With r²SCAN, we obtain for a Ga atom (with a share of the trapped electrons; neighbours O at 1.90, 1.92 and 1.99 Å; nearest metal Ga at 2.48 Å; 3.2 Å from the defect) at interstitial H (charge -1; as a hydroxyl; nearest metals Ga at 2.6 Å, Zn at 2.7 Å, Ga at 3.1 Å, Ga at 3.2 Å and Ga at 3.3 Å) in amorphous Ga-Zn oxide (Ga:Zn = 5:1) (remark: not checked against measurements; a learned potential made the glass; metals trap two of the electrons, and in HSE06 such forms are almost never as stable as charge +1; includes a lasting rearrangement of the glass; without the cell's charged background, about 0.2 eV higher per unit of positive charge; with the core hole its sign may differ) a Ga 1s XPS binding energy shift (initial-state approximation) referenced to the mean of all Ga sites in the defect-free film of 0.12 eV and a defect-induced initial-state shift in the Ga 1s binding energy of the same atom of 0.55 eV. Calculations on a Ga atom (bonded to 4 O; 2.94 Å from the defect) at interstitial H (charge -1; as H on metal; nearest metals In at 1.7 Å, Ga at 2.9 Å, In at 2.9 Å, Ga at 3.4 Å and Ga at 3.5 Å) in low-density amorphous InGaZnO4 (5.53 g/cm³) with r²SCAN (remark: not checked against measurements; a learned potential made the glass; usually not the lowest form at this charge; includes a lasting rearrangement of the glass; without the cell's charged background, about 0.2 eV higher per unit of positive charge; with the core hole its sign may differ) yield a Ga 1s XPS binding energy shift (initial-state approximation) referenced to the mean of all Ga sites in the defect-free film of 0.01 eV and a defect-induced initial-state shift in the Ga 1s binding energy of the same atom of 0.21 eV. Calculations on a Ga atom (bonded to 4 O; 2.72 Å from the defect) at an O vacancy holding two H (charge 0; as two H on metals; the missing O was bonded to 1 In and 3 Zn; nearest metals Zn at 1.9 Å, Zn at 2.1 Å, Zn at 2.3 Å, In at 2.6 Å and Zn at 3.1 Å) in amorphous In-Ga-Zn oxide (In:Ga:Zn = 1:1:4) with r²SCAN (remark: not checked against measurements; a learned potential made the glass; with the core hole its sign may differ) yield a Ga 1s XPS binding energy shift (initial-state approximation) referenced to the mean of all Ga sites in the defect-free film of -0.21 eV and a defect-induced initial-state shift in the Ga 1s binding energy of the same atom of 0.04 eV. With r²SCAN, we obtain for a Ga atom (bonded to 6 O; to 5 O without the defect; 3.49 Å from the defect) at an O vacancy (charge +2; the missing O was bonded to 1 Ga and 2 Zn; nearest metals Ga at 1.8 Å, Zn at 2.1 Å, Zn at 2.2 Å, Ga at 3.2 Å and Zn at 3.5 Å) in Ga-Zn-O in the amorphous phase (Ga:Zn at. ratio 1:1) (remark: not checked against measurements; a learned potential made the glass; without the cell's charged background, about 0.2 eV higher per unit of positive charge; with the core hole its sign may differ) a Ga 1s XPS binding energy shift (initial-state approximation) referenced to the mean of all Ga sites in the defect-free film of -0.12 eV and a defect-induced initial-state shift in the Ga 1s binding energy of the same atom of 0.00 eV. Calculations on a Ga atom (bonded to 4 O; to 5 O without the defect; 2.98 Å from the defect) at interstitial H (charge -1; as H on metal; nearest metals Ga at 1.7 Å, In at 2.0 Å, In at 2.7 Å, Ga at 3.0 Å and In at 3.6 Å) in In-Ga-O in the amorphous phase (In:Ga at. ratio 1:1) with r²SCAN (remark: not checked against measurements; a learned potential made the glass; usually not the lowest form at this charge; without the cell's charged background, about 0.2 eV higher per unit of positive charge; with the core hole its sign may differ) yield a Ga 1s XPS binding energy shift (initial-state approximation) referenced to the mean of all Ga sites in the defect-free film of -0.26 eV and a defect-induced initial-state shift in the Ga 1s binding energy of the same atom of -0.17 eV. With r²SCAN, we obtain for a Ga atom (bonded to 4 O; 3.35 Å from the defect) at interstitial H (charge -1; as a hydroxyl; nearest metals Ga at 2.5 Å, Ga at 2.5 Å, Ga at 2.8 Å, Ga at 3.0 Å and Ga at 3.0 Å) in amorphous Ga2O3 (a-Ga2O3) (remark: not checked against measurements; a learned potential made the glass; metals trap two of the electrons, and in HSE06 such forms are almost never as stable as charge +1; includes a lasting rearrangement of the glass; without the cell's charged background, about 0.2 eV higher per unit of positive charge; with the core hole its sign may differ) a Ga 1s XPS binding energy shift (initial-state approximation) referenced to the mean of all Ga sites in the defect-free film of 0.57 eV and a defect-induced initial-state shift in the Ga 1s binding energy of the same atom of 0.06 eV. Calculations on a Ga atom (bonded to 5 O; 3.97 Å from the defect) at an O vacancy holding one H (charge -1; as H on metal; the missing O was bonded to 4 Ga; nearest metals Ga at 1.7 Å, Ga at 2.0 Å, Ga at 2.2 Å, Ga at 2.2 Å and Ga at 3.3 Å) in In-Ga-O in the amorphous phase (In:Ga at. ratio 1:2) with r²SCAN (remark: not checked against measurements; a learned potential made the glass; it may ionize in a larger cell; metals trap two of the electrons, and in HSE06 such forms are almost never as stable as charge +1; without the cell's charged background, about 0.2 eV higher per unit of positive charge; with the core hole its sign may differ) yield a Ga 1s XPS binding energy shift (initial-state approximation) referenced to the mean of all Ga sites in the defect-free film of 0.04 eV and a defect-induced initial-state shift in the Ga 1s binding energy of the same atom of -0.07 eV. Calculations on a Ga atom (bonded to 4 O; 2.95 Å from the defect) at interstitial H (charge -1; as H on metal; nearest metals In at 1.8 Å, Zn at 2.0 Å, In at 2.8 Å, In at 2.9 Å and Ga at 2.9 Å) in amorphous multicomponent oxide with In, Ga and Zn cations in a mole ratio of 2:1:1 with r²SCAN (remark: not checked against measurements; a learned potential made the glass; usually not the lowest form at this charge; without the cell's charged background, about 0.2 eV higher per unit of positive charge; with the core hole its sign may differ) yield a Ga 1s XPS binding energy shift (initial-state approximation) referenced to the mean of all Ga sites in the defect-free film of -0.46 eV and a defect-induced initial-state shift in the Ga 1s binding energy of the same atom of -0.11 eV. With r²SCAN, we obtain for a Ga atom (bonded to 4 O; 3.44 Å from the defect) at an O vacancy holding one H (charge +1; as H on metal; the missing O was bonded to 2 In and 2 Zn; nearest metals Zn at 1.8 Å, In at 2.2 Å, Zn at 2.6 Å, In at 3.1 Å and Ga at 3.1 Å) in amorphous multicomponent oxide with In, Ga and Zn cations in a mole ratio of 3:1:1 (remark: not checked against measurements; a learned potential made the glass; without the cell's charged background, about 0.2 eV higher per unit of positive charge; with the core hole its sign may differ) a Ga 1s XPS binding energy shift (initial-state approximation) referenced to the mean of all Ga sites in the defect-free film of 0.04 eV and a defect-induced initial-state shift in the Ga 1s binding energy of the same atom of -0.06 eV. With r²SCAN, we obtain for a Ga atom (bonded to 5 O; 3.97 Å from the defect) at an O vacancy holding two H (charge 0; as two H on metals; the missing O was bonded to 1 In and 2 Ga; nearest metals Ga at 2.1 Å, Ga at 2.4 Å, In at 2.5 Å, Ga at 2.9 Å and Ga at 3.3 Å) in amorphous In-Ga-Zn oxide (In:Ga:Zn = 1:4:1) (remark: not checked against measurements; a learned potential made the glass; with the core hole its sign may differ) a Ga 1s XPS binding energy shift (initial-state approximation) referenced to the mean of all Ga sites in the defect-free film of -0.16 eV and a defect-induced initial-state shift in the Ga 1s binding energy of the same atom of -0.01 eV. With r²SCAN, we obtain for a Ga atom (bonded to 4 O; 3.38 Å from the defect) at interstitial H (charge +1; as a hydroxyl; nearest metals Ga at 2.3 Å, Zn at 2.4 Å, Ga at 3.3 Å, Zn at 3.3 Å and Zn at 3.4 Å) in amorphous multicomponent oxide with In, Ga and Zn cations in a mole ratio of 1:3:2 (remark: not checked against measurements; a learned potential made the glass; without the cell's charged background, about 0.2 eV higher per unit of positive charge; with the core hole its sign may differ) a Ga 1s XPS binding energy shift (initial-state approximation) referenced to the mean of all Ga sites in the defect-free film of 0.52 eV and a defect-induced initial-state shift in the Ga 1s binding energy of the same atom of 0.05 eV. Calculations on a Ga atom (neighbours O at 1.95, 1.96, 1.97, 2.01 and 2.05 Å; H at 1.81 Å; nearest metal In at 3.12 Å; 1.81 Å from the defect) at interstitial H (charge -1; as H on metal; nearest metals Ga at 1.8 Å, In at 1.8 Å, In at 2.9 Å, Ga at 3.0 Å and Ga at 3.3 Å) in In-Ga-O in the amorphous phase (In:Ga at. ratio 2:1) with r²SCAN (remark: not checked against measurements; a learned potential made the glass; usually not the lowest form at this charge; without the cell's charged background, about 0.2 eV higher per unit of positive charge; with the core hole its sign may differ) yield a Ga 1s XPS binding energy shift (initial-state approximation) referenced to the mean of all Ga sites in the defect-free film of -0.41 eV and a defect-induced initial-state shift in the Ga 1s binding energy of the same atom of -0.07 eV. With r²SCAN, we obtain for a Ga atom (with a share of the trapped electrons; neighbours O at 1.85, 1.87 and 1.90 Å; nearest metal In at 2.79 Å; 1.66 Å from the defect) at an O vacancy holding one H (charge -1; as H on metal; the missing O was bonded to 4 In; nearest metals Ga at 1.7 Å, In at 1.7 Å, In at 1.8 Å, In at 3.2 Å and Zn at 3.6 Å) in amorphous In-Ga-Zn oxide (In:Ga:Zn = 4:1:1) (remark: not checked against measurements; a learned potential made the glass; it may ionize in a larger cell; metals trap two of the electrons, and in HSE06 such forms are almost never as stable as charge +1; without the cell's charged background, about 0.2 eV higher per unit of positive charge; with the core hole its sign may differ) a Ga 1s XPS binding energy shift (initial-state approximation) referenced to the mean of all Ga sites in the defect-free film of 0.08 eV and a defect-induced initial-state shift in the Ga 1s binding energy of the same atom of 0.39 eV. With r²SCAN, we obtain for a Ga atom (neighbours O at 1.83, 1.84, 1.85 and 1.97 Å; nearest metal In at 2.90 Å) in amorphous In-Ga-Zn oxide (In:Ga:Zn = 2:1:2) (defect-free, quenched sample 3) (remark: not checked against measurements; a learned potential made the glass) a Ga 1s XPS binding energy shift (initial-state approximation) referenced to the mean of all Ga sites in the defect-free film of -0.14 eV. With r²SCAN, we obtain for a Ga atom (neighbours O at 1.83, 1.86, 1.86 and 1.86 Å; nearest metal Zn at 2.87 Å; 2.44 Å from the defect) at interstitial H (charge +1; as a hydroxyl; nearest metals Ga at 2.4 Å, In at 2.5 Å, Zn at 2.8 Å, Ga at 2.9 Å and In at 3.4 Å) in amorphous In-Ga-Zn oxide (In:Ga:Zn = 2:2:1) (remark: not checked against measurements; a learned potential made the glass; without the cell's charged background, about 0.2 eV higher per unit of positive charge; with the core hole its sign may differ) a Ga 1s XPS binding energy shift (initial-state approximation) referenced to the mean of all Ga sites in the defect-free film of 0.61 eV and a defect-induced initial-state shift in the Ga 1s binding energy of the same atom of 0.61 eV. Calculations on a Ga atom (bonded to 4 O; 3.91 Å from the defect) at an O vacancy holding one H (charge +1; as H on metal; the missing O was bonded to 1 In, 1 Ga and 2 Zn; nearest metals Ga at 1.7 Å, In at 2.2 Å, Zn at 2.9 Å, Zn at 3.0 Å and Zn at 3.0 Å) in amorphous In-Ga-Zn oxide (In:Ga:Zn = 3:1:2) with r²SCAN (remark: not checked against measurements; a learned potential made the glass; includes a lasting rearrangement of the glass; without the cell's charged background, about 0.2 eV higher per unit of positive charge; with the core hole its sign may differ) yield a Ga 1s XPS binding energy shift (initial-state approximation) referenced to the mean of all Ga sites in the defect-free film of -0.23 eV and a defect-induced initial-state shift in the Ga 1s binding energy of the same atom of 0.10 eV. Calculations on a Ga atom (bonded to 4 O; 3.26 Å from the defect) at an O vacancy holding one H (charge +1; as H on metal; the missing O was bonded to 3 Ga; nearest metals Ga at 1.8 Å, Ga at 2.0 Å, Ga at 2.3 Å, Zn at 3.2 Å and Ga at 3.3 Å) in amorphous Ga-Zn oxide (Ga:Zn = 2:1) with r²SCAN (remark: not checked against measurements; a learned potential made the glass; without the cell's charged background, about 0.2 eV higher per unit of positive charge; with the core hole its sign may differ) yield a Ga 1s XPS binding energy shift (initial-state approximation) referenced to the mean of all Ga sites in the defect-free film of 0.08 eV and a defect-induced initial-state shift in the Ga 1s binding energy of the same atom of 0.33 eV. Calculations on a Ga atom (bonded to 4 O; 3.53 Å from the defect) at an O vacancy (charge 0; the missing O was bonded to 3 Ga; nearest metals Ga at 1.5 Å, Ga at 1.8 Å, Ga at 2.1 Å, Ga at 3.2 Å and Ga at 3.5 Å) in In-Ga-O in the amorphous phase (In:Ga at. ratio 1:5) with r²SCAN (remark: not checked against measurements; a learned potential made the glass; with the core hole its sign may differ) yield a Ga 1s XPS binding energy shift (initial-state approximation) referenced to the mean of all Ga sites in the defect-free film of 0.34 eV and a defect-induced initial-state shift in the Ga 1s binding energy of the same atom of 0.23 eV. Calculations on a Ga atom (neighbours O at 1.89, 1.90, 1.95, 1.95 and 2.04 Å; nearest metal In at 3.26 Å) in amorphous multicomponent oxide with In, Ga and Zn cations in a mole ratio of 10:1:1 (quenched, defect-free, sample ID 3) with r²SCAN (remark: not checked against measurements; a learned potential made the glass) yield a Ga 1s XPS binding energy shift (initial-state approximation) referenced to the mean of all Ga sites in the defect-free film of 0.04 eV. Calculations on a Ga atom (bonded to 4 O; 2.59 Å from the defect) at interstitial H (charge -1; as a hydroxyl; nearest metals Ga at 2.4 Å, Ga at 2.6 Å, Zn at 2.6 Å, In at 2.7 Å and In at 2.8 Å) in amorphous multicomponent oxide with In, Ga and Zn cations in a mole ratio of 5:1:3 with r²SCAN (remark: not checked against measurements; a learned potential made the glass; it may ionize in a larger cell; metals trap two of the electrons, and in HSE06 such forms are almost never as stable as charge +1; includes a lasting rearrangement of the glass; without the cell's charged background, about 0.2 eV higher per unit of positive charge; with the core hole its sign may differ) yield a Ga 1s XPS binding energy shift (initial-state approximation) referenced to the mean of all Ga sites in the defect-free film of 0.44 eV and a defect-induced initial-state shift in the Ga 1s binding energy of the same atom of 0.43 eV.